Calculated properties

Within LAK on r2SCAN geometries, a Zn atom (bonded to 4 O at 1.95 to 2.08 Å) (the lower in coupling of 2 such) in amorphous gallium-zinc oxide (1:5 Ga:Zn) (defect-free quenched configuration #5) (remark: such values missed their lab check; a learned potential made the glass) is found to have a ⁶⁷Zn quadrupolar coupling constant C_Q of 11.8 MHz.
Within r2SCAN with semicore states, a Zn atom (bonded to 4 O at 1.96 to 2.08 Å) in amorphous gallium-zinc oxide (1:2 Ga:Zn) (defect-free quenched configuration #4) (remark: such values missed their lab check; a learned potential made the glass; the sign means little, as η is near 1) is found to have a ⁶⁷Zn quadrupolar coupling constant C_Q of -22.7 MHz.
A Zn atom (with a share of the trapped electrons; neighbours O at 1.90, 1.94 and 2.04 Å; nearest metal In at 2.53 Å; 2.26 Å from the defect) at interstitial H (charge -1; as a hydroxyl; nearest metals Zn at 2.3 Å, Zn at 2.4 Å, Zn at 2.5 Å, In at 2.5 Å and Zn at 2.8 Å) in amorphous mixed oxide of indium, gallium and zinc in the atomic proportions 5:1:6 was studied in r²SCAN (remark: such values missed their lab check; a learned potential made the glass; it may ionize in a larger cell; metals trap two of the electrons, and in HSE06 such forms are almost never as stable as charge +1), where its ⁶⁷Zn quadrupolar coupling constant C_Q equals 16.5 MHz and its EFG asymmetry parameter η equals 0.57.
Within LAK on r2SCAN geometries, a Zn atom (bonded to 4 O; 2.75 Å from the defect) at interstitial H (charge -1; as a hydroxyl; nearest metals Zn at 2.5 Å, Zn at 2.5 Å, Zn at 2.5 Å, Zn at 2.8 Å and Ga at 3.2 Å) in amorphous mixed oxide of indium, gallium and zinc in the atomic proportions 1:1:4 (remark: such values missed their lab check; a learned potential made the glass; it may ionize in a larger cell; metals trap two of the electrons, and in HSE06 such forms are almost never as stable as charge +1) is found to have a ⁶⁷Zn quadrupolar coupling constant C_Q of -18.4 MHz.
Within LAK on r2SCAN geometries, a Zn atom (bonded to 4 O; 3.70 Å from the defect) at interstitial H (charge +1; as a hydroxyl; nearest metals Zn at 2.3 Å, Zn at 2.3 Å, Ga at 2.4 Å, Zn at 2.5 Å and Ga at 3.0 Å) in amorphous gallium-zinc oxide (1:1 Ga:Zn) (remark: such values missed their lab check; a learned potential made the glass) is found to have a ⁶⁷Zn quadrupolar coupling constant C_Q of 22.9 MHz.
Within r²SCAN, a Zn atom (bonded to 4 O; 3.83 Å from the defect) at an O vacancy with two H 4.3 Å away (charge 0; as two H on metals; the missing O was bonded to 4 In; the metals nearest to the vacant site are In at 2.2 Å, In at 2.7 Å, In at 2.7 Å, In at 2.9 Å and Zn at 3.0 Å) in amorphous indium-zinc oxide (1:2 In:Zn) (remark: such values missed their lab check; a learned potential made the glass; includes a lasting rearrangement of the glass; the sign means little, as η is near 1) is found to have a ⁶⁷Zn quadrupolar coupling constant C_Q of 14.0 MHz and an EFG asymmetry parameter η of 0.97.
A Zn atom (bonded to 4 O; 3.49 Å from the defect) at an O vacancy (charge +2; the missing O was bonded to 1 In and 3 Zn; nearest metals Zn at 2.2 Å, Zn at 2.2 Å, In at 2.6 Å, Zn at 2.6 Å and Zn at 3.5 Å) in amorphous indium-zinc oxide (1:3 In:Zn) was studied in r²SCAN (remark: such values missed their lab check; a learned potential made the glass; the sign means little, as η is near 1), where its ⁶⁷Zn quadrupolar coupling constant C_Q equals -22.4 MHz and its EFG asymmetry parameter η equals 0.93.
Within LAK on r2SCAN geometries, a Zn atom (bonded to 4 O at 1.91 to 2.05 Å) in amorphous Ga-Zn oxide (Ga:Zn = 2:1) (defect-free, quenched sample 8) (remark: such values missed their lab check; a learned potential made the glass; the sign means little, as η is near 1) is found to have a ⁶⁷Zn quadrupolar coupling constant C_Q of -20.1 MHz.
Within LAK on r2SCAN geometries, a Zn atom (bonded to 4 O; 3.25 Å from the defect) at interstitial H (charge -1; as H on metal; nearest metals Zn at 1.6 Å, Zn at 1.8 Å, Zn at 2.2 Å, Zn at 3.3 Å and Zn at 3.3 Å) in amorphous indium-zinc oxide (1:5 In:Zn) (remark: such values missed their lab check; a learned potential made the glass; usually not the lowest form at this charge; includes a lasting rearrangement of the glass) is found to have a ⁶⁷Zn quadrupolar coupling constant C_Q of -15.5 MHz.
A Zn atom (bonded to 4 O at 1.90 to 2.03 Å) in amorphous In-Ga-Zn oxide (In:Ga:Zn = 3:2:1) (defect-free, quenched sample 8) was studied in r2SCAN with semicore states (remark: such values missed their lab check; a learned potential made the glass), where its ⁶⁷Zn quadrupolar coupling constant C_Q equals -23.3 MHz.
A Zn atom (bonded to 4 O; 2.70 Å from the defect) at interstitial H (charge -1; as H on metal; nearest metals Ga at 1.6 Å, Ga at 2.7 Å, Zn at 2.7 Å, Zn at 3.0 Å and Zn at 3.3 Å) in amorphous In-Ga-Zn oxide (In:Ga:Zn = 1:2:1) was studied in HSE06 on r2SCAN geometries (remark: such values missed their lab check; a learned potential made the glass; usually not the lowest form at this charge), where its ⁶⁷Zn quadrupolar coupling constant C_Q equals -11.5 MHz.
Within LAK on r2SCAN geometries, a Zn atom (bonded to 4 O; 3.84 Å from the defect) at an O vacancy (charge +2; the missing O was bonded to 1 In, 1 Ga and 2 Zn; nearest metals Zn at 2.2 Å, Zn at 2.4 Å, Ga at 2.5 Å, In at 2.6 Å and Ga at 3.5 Å) in amorphous InGaZnO4 (remark: such values missed their lab check; a learned potential made the glass) is found to have a ⁶⁷Zn quadrupolar coupling constant C_Q of -21.2 MHz.
Within r²SCAN, a Zn atom (bonded to 4 O; 3.46 Å from the defect) at an O vacancy holding one H (charge +1; as H on metal; the missing O was bonded to 2 Ga and 2 Zn; nearest metals Zn at 1.8 Å, Ga at 1.9 Å, Ga at 2.4 Å, Zn at 2.4 Å and Ga at 3.5 Å) in amorphous mixed oxide of indium, gallium and zinc in the atomic proportions 1:3:6 (remark: such values missed their lab check; a learned potential made the glass) is found to have a ⁶⁷Zn quadrupolar coupling constant C_Q of -14.5 MHz and an EFG asymmetry parameter η of 0.67.
A Zn atom (bonded to 4 O; to 5 O without the defect; 2.15 Å from the defect) at an O vacancy with one H 2.3 Å away (charge -1; as H on metal; the missing O was bonded to 1 In and 3 Zn; the metals nearest to the vacant site are In at 1.9 Å, Zn at 2.0 Å, Zn at 2.2 Å, Zn at 2.2 Å and In at 3.0 Å) in amorphous In-Zn oxide (In:Zn = 1:1) was studied in r²SCAN (remark: such values missed their lab check; a learned potential made the glass; it may ionize in a larger cell; metals trap two of the electrons, and in HSE06 such forms are almost never as stable as charge +1; the sign means little, as η is near 1), where its ⁶⁷Zn quadrupolar coupling constant C_Q equals 26.5 MHz and its EFG asymmetry parameter η equals 0.98.
A Zn atom (bonded to 4 O; to 5 O without the defect; 2.33 Å from the defect) at an O vacancy (charge +2; the missing O was bonded to 1 Ga and 3 Zn; nearest metals Zn at 2.1 Å, Zn at 2.3 Å, Ga at 2.9 Å, Zn at 2.9 Å and Zn at 3.4 Å) in amorphous mixed oxide of indium, gallium and zinc in the atomic proportions 1:1:2 was studied in r²SCAN (remark: such values missed their lab check; a learned potential made the glass), where its ⁶⁷Zn quadrupolar coupling constant C_Q equals -16.3 MHz and its EFG asymmetry parameter η equals 0.89.
Within r2SCAN with semicore states, a Zn atom (bonded to 4 O at 1.89 to 2.01 Å) (the higher in coupling of 2 such) in amorphous Ga-Zn oxide (Ga:Zn = 5:1) (defect-free, quenched sample 5) (remark: such values missed their lab check; a learned potential made the glass) is found to have a ⁶⁷Zn quadrupolar coupling constant C_Q of -13.0 MHz.